Calculated properties

formula  case  method  remark  q_Bader(attacked Ca) [e]  net Bader charge on the departing O [e]
amorphous CaMgSi2O6  reaction Ca-O + H2 → Ca-H + H-O of one molecule with one Ca-O bond, at one 2.31 Å bond picked for a low transition state, with the attacked Ca bonded to 6 O, and the leaving O to 1 Si and 2 Ca at angles of 108° and 132° to the bond, before the molecule comes  r2SCAN+rVV10  a learned potential made the glass  1.66  -1.56